eulytine (bismuth orthosilicate), neutral V_Si, μ_Si at the Si-rich limit by r2SCAN => defect formation energy 12.55 eV
AgGaS₃Zn (Cm) by r2SCAN+rVV10 => formation energy -0.72 eV/atom
Na2ZrN2 (P-3m1) by vdW-DF3-opt2 => formation energy -0.83 eV/atom
Au₆Ca (C2/c) by r2SCAN => average volume per atom 19.5 A^3/atom
MoSi2-type Hf2Cu (I4/mmm) by r2SCAN+rVV10 => theoretical density 12.71 g/cm³, energy relative to the most stable decomposition products -41 meV per atom, atomization energy per atom 5.99 eV/atom, electronic density of states at the Fermi level N(EF) 0.47 per eV per atom
defect spinel O₈Ti₃Zn₂, vanadium-on-Ti substitution by the study of a defect (r2SCAN, along one configuration coordinate) => full width at half-maximum (FWHM) of the defect-related PL band at room temperature 0.59 eV, defect electron-phonon coupling strength (Huang-Rhys S) 10.0
CoIn₄ (P4/mmm), spin polarisation off by r2SCAN => formation energy 0.06 eV/atom
Hf₃N (R-3c), neutral V_N by r2SCAN with the RPA's correction => RPA-corrected E_f(VX) for the most electronegative element X 3.60 eV
Ca₂Fe₇O₁₁ (C2/m), (10-2) facet by r2SCAN+U+rVV10 => surface energy γ 1.33 J/m^2
NiWO4 (P2/c) by r2SCAN => formation energy -1.99 eV/atom; vs observed: formation enthalpy -1.958 eV/atom (298 K)
BPrRu₂ (Pnma) by r2SCAN => modulus of elasticity in shear 72 GPa, Young modulus 187 GPa
As₂K₂Ni (Cmcm), neutral V_Ni by r2SCAN => vacancy-induced change in total magnetic moment 0.00 μ_B
PrEuRuH6 (F-43m) by r2SCAN => theoretical density 6.51 g/cm³, energy relative to the most stable decomposition products 14 meV per atom, electronic density of states at the Fermi level N(EF) 0.30 per eV per atom
Cu₂SnTe₃ (Imm2), (100) facet by r2SCAN+rVV10 => surface energy γ 0.49 J/m^2
Ag₂₃F₈LiS₈ (P1) by r2SCAN => average volume per atom 17.8 A^3/atom
N₅Y₆ (C2/m) by r2SCAN => average volume per atom 16.2 A^3/atom